DFT results

A Sn atom occupying an Al lattice site (SnAl) in CuAu-ordered Ga0.5Al0.5As (space group P-4m2) (ordered alloy) was studied in DD-RSH-CAM + a hydrogenic model with r2SCAN's band mass (remark: not converged with the cell's size; this method missed its lab check), where its charge-state transition level (0/+1) referenced to the VBM equals 2.02 eV and its donor ionization energy (0/+1) equals 0.02 eV.
Within PBEsol + defect scattering theory, a Sc substitutional (ScNb) in Nb (niobium) (space group Im-3m) is found to have a Δρ_0/c in the dilute limit of 2.34 μΩ cm per at.%.
Within r2SCAN+rVV10, the reaction Hf(OtBu)4 → Hf(OtBu)3* + OtBu* (Hf(OtBu)4 = tetrakis(tert-butoxo)hafnium) at a full inhibitor layer of 3-hexyne (bound by hexyne → C6H9* + ½ H2; 2.7 per nm²), less one molecule per cell, on bare Cu(111) surface (1.48 nm² periodic slab model) (remark: the inhibitors move aside, over an unknown barrier) is found to have a transition-state Hf–O distance (reacting atoms) of 3.69 Å and a transition-state O–Cu distance (reacting atoms) of 1.93 Å.
A surface Al atom (bonded to 5 O, and to F of the adsorbate; 3.5 Å below the adsorbate-free surface's top heavy atom) beside intact adsorbed ClF3 on amorphous Al2O3 with 7.2 OH per nm² (coverage 0.90 per nm²) was studied in HSE06 ΔSCF on r2SCAN+rVV10 geometries (remark: its lab check passed, but had no case like this; one small patch, and a learned potential made the glass; the surface is metastable, as it has a lower form; its calibration, in a metal, may not carry over; at best metastable, as a reacted form is lower), where its aluminum 2p3/2 ionisation energy referred to the adsorbate-free surface's vacuum level after calibration against a single measured line equals 79.25 eV.
Within LAK on r2SCAN geometries, an O atom (bonded to 2 In, 1 Ga and 1 Zn; 3.26 Å from the defect) at an O vacancy (charge 0; the missing O was bonded to 3 In and 1 Ga; nearest metals In at 1.9 Å, In at 2.0 Å, In at 2.5 Å, Ga at 2.5 Å and Ga at 2.9 Å) in InGaZnO4 in the amorphous state (remark: such values missed their lab check; a learned potential made the glass) is found to have a ¹⁷O NMR quadrupolar coupling parameter C_Q of -2.70 MHz.
the gas-phase dissociative ionization e⁻ + HfCp2(OH)2 → HfCp2(OH) + OH⁺ + 2 e⁻ was studied in r2SCAN-D4//ωB97X-D3(BJ) (remark: not checked against measurements), where its thermochemical threshold at 0 K equals 17.72 eV.
The etch step (*Ge)2(*GeH)SiH + F2(g) → (*Ge)(*GeH)SiHF + *GeF (F2 breaking the Si-Ge back bond) on (100)-oriented Si0.5Ge0.5 with a 2×1 surface whose dimer atoms each carry one H (Si center, neighbors before reaction H (1.49 Å), Ge (2.38 Å), Ge (2.39 Å) and Ge (2.45 Å), scission of the 2.39 Å bond, 1.22 nm² cell) was studied in HSE06-D3(BJ)//r2SCAN+rVV10 (remark: not checked against measurements; one random arrangement of the alloy), where its E_rxn (product minus isolated reactants) equals -6.12 eV.
A Ga atom (bonded to 4 O; 3.56 Å from the defect) at interstitial H (charge -1; as H on metal; nearest metals Zn at 1.7 Å, In at 2.0 Å, Zn at 2.4 Å, Zn at 3.1 Å and Ga at 3.3 Å) in amorphous In-Ga-Zn oxide (In:Ga:Zn = 1:1:4) was studied in r2SCAN (remark: not checked against measurements; a learned potential made the glass; usually not the lowest form at this charge; without the cell's charged background, about 0.2 eV higher per unit of positive charge; with the core hole its sign may differ), where its initial-state ΔBE(Ga 1s) vs. the Ga mean in the defect-free film equals 0.11 eV and its initial-state ΔBE(Ga 1s) vs. the same atom without the defect equals 0.03 eV.
The reaction H(g) → H(surface) on rearranged form of bare C54-TiSi2(001), after adsorbing 5.1 H per nm² (1.57 nm² cell) was studied in r2SCAN+rVV10 (remark: not checked against measurements), where its ΔE_r averaged over coverage from 0 to this value equals -2.54 eV.
Within RPBE ΔSCF on r2SCAN+rVV10 geometries, a Si atom (bonded to H and 3 N) of intact adsorbed SiH(NMe2)3 on pristine Ir(111) (adsorbed at an areal density of 0.98/nm²) (remark: its lab check passed, but had no case like this; at best metastable, as a reacted form is lower) is found to have a Si 2p3/2 core-level binding energy relative to E_F (calibrated against one experimental peak) of 101.11 eV.
Within HSE06, Mo in an interstitial position (Mo_i) in monoclinic hafnia (charge -1, spin 1/2, about C1 symmetry, nucleus: Mo with 5 O at 2.12 to 2.36 Å and 3 Hf at 2.53 to 2.82 Å, part of the defect and with the most spin) (remark: transition-metal guests' couplings missed their lab check; the orbital term is left out, and may be large) is found to have an isotropic ⁹⁵Mo hyperfine coupling a of 70.8 MHz and an axial ⁹⁵Mo hyperfine coupling b (A∥ = a + 2b) of 26.2 MHz.
Within LDA, Hf-doped wurtzite AlN with Hf on 6.25% of cation sites and charge-compensating vacancies on 2.08% of cation sites ((0001) film, biaxial strain ε = 0%, one quasi-random cation arrangement in an Al44Hf3N48 cell) (remark: the same calculation in r2SCAN+rVV10 missed its lab check) is found to have an ordinary component of the high-frequency dielectric tensor, E ⊥ c of 4.69 and a high-frequency dielectric constant parallel to the c axis of 4.93.
Within r2SCAN+rVV10, a 3-atom Ti cluster on bare β-Si3N4(0001) (lowest form found, including any reaction with the surface) (remark: it reacts with the surface, and a lower structure may well be missing; the surface is metastable, as it has a lower form) is found to have a shortest Ti-Ti internuclear distance in the cluster of 2.96 Å, a nearest-neighbor distance to a surface N atom of 1.77 Å, a net Bader charge of the cluster of 3.92 e, a net spin magnetization of the cluster by Hirshfeld partitioning of 1.0 μB and a cluster adhesion energy referenced to the unrelaxed gas-phase cluster in its supported shape (positive means bound) of 16.08 eV.
Within PBE0-D3(BJ)/SMD//B3LYP-D4, H2F3⁻-mediated Si–O bond scission in the SiO2 model cluster Si(OH)F2-OSiH3 in water (microsolvated by 3 extra waters, 1 mol/L etchant, associative route) (remark: this method missed its lab check) is found to have a Gibbs energy of activation at 25 °C taken as the largest increase from the reactants or any preceding minimum of 29.5 kJ/mol and a log10 of the reaction rate per bond in 1/s from the Eyring equation at 25 °C with 1 M etchant of 7.6.
Within PBE0-D3(BJ)//ωB97X-D3(BJ), dissociative electron attachment to gas-phase RuF2(CO)2 yielding F⁻ and RuF(CO)2 (remark: not checked against measurements; a ground state's spin is unsure) is found to have a thermochemical threshold at 0 K of -0.02 eV.
Within r2SCAN ΔSCF, a F atom occupying an O lattice site next to a C atom occupying an O lattice site (FO–CO) in ordered Hf0.5Zr0.5O2 (space group Pc) (polar orthorhombic phase, Hf and Zr in alternate (001) planes, charge +1, on the O site with 2 Zr at 2.04 to 2.16 Å and 1 Hf at 2.13 Å and the O site with 2 Hf at 2.04 to 2.13 Å and 1 Zr at 2.17 Å, atom: F with 2 Hf at 2.14 to 2.21 Å, 1 Zr at 2.46 Å and 4 O at 2.53 to 2.75 Å, part of the defect) (remark: such values missed their lab check, which had only other elements) is found to have a F 1s core-level binding energy shift relative to substitutional F on the O site in charge state +1 of -0.30 eV, a F 1s initial-state CLS vs. F_O (q = +1) of -0.25 eV and a final-state relaxation contribution to the F 1s BE shift (reference: F on the O sublattice at charge +1) of -0.05 eV.
Within optB86b-vdW, a bilayer of GaSe-type In2SSe (Se-In-In-S from the bottom) on InSe in AbbA BaaB stacking (bottom-up stacking notation, uppercase anions, strained into a commensurate 1×1 cell) (remark: not checked against measurements) is found to have an electrostatic potential difference (vacuum above minus vacuum below) of -231.0 mV, an interlayer shear frequency ω_S in the rigid-layer model of 12.1 cm⁻¹ and an interlayer breathing mode of rigid layers of 24.7 cm⁻¹.
the aqueous half-reaction [Sn(C2O4)(OH)2(H2O)2] + 2 H⁺ + 2 e⁻ ⇌ [Sn(C2O4)(H2O)2] + 2 H2O (ligand, in any protonation state: oxalate) was studied in r2SCAN-D4/SMD//B3LYP-D4 with no outer waters (remark: the same calculation in ωB97M-V/SMD missed its lab check; the method's mean absolute error on like measurements is 0.26 V), where its standard reduction potential vs. SHE equals 0.30 V.
the bond-breaking step that turns adsorbed AlHI into adsorbed AlH plus iodine adatom on Al/Sc-terminated Al3Sc(111) was studied in RPBE//rev-vdW-DF2 (remark: this method puts whole depositions too far uphill), where its reaction energy with each species adsorbed separately equals 0.03 eV.
perovskite SrTiO3 with 5 Sr replaced by Ba in a supercell of 8 formula units (one fully relaxed SQS supercell, Cm symmetry, a_pc ≤ b_pc ≤ c_pc) was studied in LDA (remark: the same calculation in r2SCAN+rVV10 missed its lab check; the cell is polar, so this may be a frozen ferroelectric's response; omits the quantum motion that keeps real SrTiO3 non-polar), where its wavenumber of the soft transverse optical phonon polarised along a equals 95 cm⁻¹, its frequency of the b-polarised soft phonon equals 90 cm⁻¹, its frequency of the c-polarised soft phonon equals 90 cm⁻¹, its soft-mode fraction of the ionic dielectric constant along a equals 0.44, its Δε_soft/ε_ion along b equals 0.31 and its relative weight of the soft mode in the phonon part of the permittivity (E ∥ c) equals 0.31.
a single N-for-O substitution in an amorphous oxide with cation composition In:Ga:Zn = 5:1:6 (at an O site originally bonded to Zn at 1.97 Å, In at 2.05 Å, In at 2.12 Å, Zn at 2.33 Å, Fermi level at the conduction band minimum, against ½N2 and ½O2) was studied in r2SCAN (remark: a learned potential made the glass; not checked against measurements, and a related check on crystals missed; one site in one model), where its energy of formation for charge state +1 equals 4.99 eV and its energy of formation for charge state -1 equals 4.12 eV.
Within HSE06, a P atom occupying an O lattice site (PO) in corundum-type gallium(III) oxide (remark: the host's gap may be too narrow; not checked against measurements) is found to have a charge-state transition level (+1/+3) referenced to the VBM of 2.92 eV, a charge-state transition level (+1/+3) under the CBM of 1.71 eV, a charge-state transition level (−1/+1) referenced to the VBM of 3.37 eV and a charge-state transition level (−1/+1) under the CBM of 1.27 eV.
gaseous Si2H6 (name: disilane) was studied in PBE0-D3(BJ)//ωB97X-D3(BJ), where its IE_v equals 10.48 eV and its adiabatic ionisation energy equals 9.46 eV.
the first transition state in the aqueous cleavage of the Si-O bond of Si(OH)2-O in the ring Si(OH)2O(Si(OH)2O)2 (a cluster model of strained SiO2) by F⁻ (3 further explicit waters, etchant at 1 mol/L, associative path; at this point: Si-F forms) was studied in ωB97M-V/SMD//B3LYP-D4, where its Si–O(leaving group) Wiberg bond index equals 0.67, its intrinsic atomic orbital (IAO) charge on the Si center equals 1.91 e, its intrinsic atomic orbital (IAO) charge of the departing oxygen equals -1.03 e and its Wiberg bond order of the Si–F bond being formed equals 0.25.